Simulation summary

amorphous TiO₂ with adsorbed O-MoH(C₅H₅)₂* (OH density 4.1 per nm²) from the reaction of molybdenocene dihydride with O-H* that releases H₂, reaction MoH(C5H5)2* + H2 → MoH2(C5H5)* + CpH, 1.46 nm² cell, gas at 10 Pa
functional: transition-state theory on optB88-vdW//r2SCAN+rVV10
remark: not checked against measurements; a lower path may exist; one patch of a glass that a learned potential made; the adsorbed and transition states count from slightly different forms of the surface; the reference surface relaxed to a lower form; the surface rearranged as it relaxed; with estimated vibrations
base-10 logarithm of the unimolecular rate constant from the adsorbed state in s⁻¹ at 250 °C: -5.9

W (110), bare, reaction C6H5S* + H2O → PhSH + OH* at a full inhibitor layer of benzenethiol (bound by PhSH → C6H5S* + ½ H2; 2.0 per nm²), 1.48 nm² cell, gas at 10 Pa
functional: transition-state theory on rev-vdW-DF2//r2SCAN+rVV10
remark: r2SCAN+rVV10 missed its lab check on layers' densities and losses
Arrhenius activation energy at 250 °C, relative to the adsorbed state: 0.83 eV
base-10 logarithm of the unimolecular rate constant from the adsorbed state in s⁻¹ at 250 °C: 3.3
log kb (base 10, backward reaction, s⁻¹) at 250 °C: 11.9
Ea for desorption of the gaseous product (Arrhenius, 250 °C): 2.81 eV
lg(k_des/s⁻¹) for gaseous product desorption, T = 250 °C: -7.2
log10 of the reaction probability at 250 °C: -28.8